{"compound": "CaAg2SnSe4", "space_group": "Imma, #74", "method": "r²SCAN", "calculated band gap [eV]": 0.00}
{"compound": "Ga2PoS4", "space_group": "I4/m, #87", "method": "r²SCAN", "distance to the next valence band [eV]": 0.95}
{"compound": "LiIn3As2Se2", "space_group": "P-4m2", "method": "r2SCAN+rVV10", "electron density of states mass [m_e]": 0.087, "effective density of conduction states at 300 K [per cm³]": 6.4e+17, "distance to the next conduction band [eV]": 1.44, "hole mass [m_e]": 0.57, "hole density of states mass [m_e]": 1.4, "effective density of valence states at 300 K [per cm³]": 4e+19}
{"compound": "CaHf4Pd5", "space_group": "P4/mmm, #123", "method": "r²SCAN", "interband ε2 (0.5 eV)": 101, "interband ε2 (0.75 eV)": 55, "interband ε2 (1 eV)": 26, "interband ε2 (1.25 eV)": 19, "interband ε2 (1.5 eV)": 12, "interband ε2 (2 eV)": 7.4}
{"compound": "La2Ni2Sn3", "space_group": "Cmcm, #63", "method": "r²SCAN", "nearest neighbours (Ni–Sn) [Å]": 2.70, "nearest neighbours (La–Ni) [Å]": 2.91, "nearest neighbours (La–Sn) [Å]": 3.22}
{"compound": "HfTa4Fe5", "space_group": "P4/mmm, #123", "method": "r²SCAN", "log moment slope with log volume": 2.71, "hydrostatic bulk modulus [GPa]": 194}
{"compound": "Ba5Re3O15Cl", "space_group": "P6_3cm, #185", "method": "r²SCAN", "hole mass (in the ab plane) [m_e]": 18, "hole mass (along c) [m_e]": 12}
{"compound": "Tl2PuBr6", "space_group": "P2_1/c, #14", "method": "r2SCAN+U", "magnetisation [T]": 0.14}
{"compound": "Y6MgZn2", "space_group": "Immm, #71", "method": "r²SCAN", "permittivity at 633 nm (ε1)": -7.0, "permittivity at 633 nm (ε2)": 13}
{"compound": "Y3Rh4Zn", "space_group": "P4/mmm, #123", "method": "r²SCAN", "energy of formation [eV/atom]": -0.74}
{"compound": "Ca2OsH6", "space_group": "Fm-3m", "method": "r²SCAN", "distance to the next valence band [eV]": 0.00}
{"compound": "KPtPaSe3", "space_group": "Cmcm", "method": "r2SCAN+rVV10", "band centre from the valence band top (filled shells, Pa 5f) [eV]": -1.69, "electrons per atom (filled shells, Se 4p)": 4.4, "band centre from the valence band top (filled shells, Se 4p) [eV]": -3.54}
{"compound": "Nb4VB6", "space_group": "Cmmm", "method": "r²SCAN", "net moment [μB/atom]": 0.01}
{"compound": "C10H15Cl2N3Zn", "space_group": "P-1, #2", "method": "r2SCAN+rVV10", "mean electron mass [m_e]": 6.50}
{"compound": "NaGeAs3", "space_group": "P2_1/m, #11", "method": "r2SCAN+rVV10", "volume [Å³/atom]": 24.1}
{"compound": "SrMgIn6", "space_group": "P4/mmm", "method": "r²SCAN", "permittivity at 633 nm (ε1)": -15, "permittivity at 633 nm (ε2)": 24}
{"compound": "Y5Mo2O12", "space_group": "C2/m, #12", "method": "r2SCAN+U", "shear modulus [GPa]": 78.0, "Young's modulus [GPa]": 203, "Poisson ratio": 0.30, "density [g/cm³]": 5.49, "hydrostatic bulk modulus [GPa]": 171, "universal anisotropy index": 0.34}
{"compound": "V2ZnAl", "space_group": "P4/mmm, #123", "method": "r²SCAN", "states at the Fermi level per eV per atom of its element (V 3d)": 0.50, "states at the Fermi level per eV per atom of its element (Zn 3d)": 0.007, "states at the Fermi level per eV per atom of its element (Al 3p)": 0.088}
{"compound": "ScRuGa5", "space_group": "P4/mmm, #123", "method": "r²SCAN", "mean Bader charge (Sc) [e]": 1.45, "mean Bader charge (Ru) [e]": -0.98, "mean Bader charge (Ga) [e]": -0.09}
{"compound": "Ba4N2HCl", "space_group": "R-3m", "method": "r2SCAN+rVV10", "mean electron mass [m_e]": 0.74}
{"compound": "Mg6Al7", "space_group": "R-3m, #166", "method": "r²SCAN", "reflectance (450 nm) [%]": 85, "reflectance (550 nm) [%]": 86, "reflectance (633 nm) [%]": 86, "reflectance (650 nm) [%]": 86}
{"compound": "La2NiBi4", "space_group": "P-4m2, #115", "method": "r2SCAN+rVV10", "states at the Fermi level [per eV per atom]": 0.51}
{"compound": "MgAu2HF11", "space_group": "P2_1/c, #14", "method": "r2SCAN+rVV10", "electron mass within layers [m_e]": 7.8, "electron density of states mass [m_e]": 9.1, "effective density of conduction states at 300 K [per cm³]": 6.9e+20, "distance to the next conduction band [eV]": 0.00, "hole mass [m_e]": 11, "hole mass within layers [m_e]": 23}
{"compound": "Li2FeRh3O8", "space_group": "R-3m, #166", "method": "r2SCAN+U", "volume [Å³/atom]": 10.8}
{"compound": "TmCuB5O10", "space_group": "Ibam, #72", "method": "r2SCAN+U", "energy of formation [eV/atom]": -2.70}
{"compound": "Ca2MgPd4Sn3", "space_group": "P-4m2, #115", "method": "r²SCAN", "colour CIELAB (L*)": 83, "colour CIELAB (a*)": 2, "colour CIELAB (b*)": 17, "colour CIELAB (C*)": 17}
{"compound": "MgSnF6", "space_group": "Fm-3m, #225", "method": "HSE", "calculated band gap [eV]": 7.58}
{"compound": "Bi3VO7", "space_group": "P-1", "method": "r²SCAN", "nearest neighbours (V–O) [Å]": 1.64, "nearest neighbours (Bi–O) [Å]": 2.10}
{"compound": "Na3Sr3GaAs4", "space_group": "P63mc", "method": "r2SCAN+rVV10", "mean Bader charge (Na) [e]": 0.81, "mean Bader charge (Sr) [e]": 1.39, "mean Bader charge (Ga) [e]": 0.50, "mean Bader charge (As) [e]": -1.77}
{"compound": "Sm2Co17H3", "space_group": "R-3m, #166", "method": "r²SCAN", "energy of formation [eV/atom]": -0.07}
{"compound": "Ta3Cr8In", "space_group": "P3m1", "method": "r²SCAN", "electrons per atom (filled shells, Ta 5d)": 3.9, "band centre from the Fermi level (filled shells, Ta 5d) [eV]": -2.28, "electrons per atom (filled shells, Cr 3d)": 5.2, "band centre from the Fermi level (filled shells, Cr 3d) [eV]": -1.93, "electrons per atom (filled shells, In 5s)": 1.0, "band centre from the Fermi level (filled shells, In 5s) [eV]": -7.04}
{"compound": "Ti8GeSb2", "space_group": "C2/m, #12", "method": "r²SCAN", "resistivity times mean free path along worst axis [×10⁻¹⁶ Ω m²]": 46.8, "spin polarisation of current [%]": -13}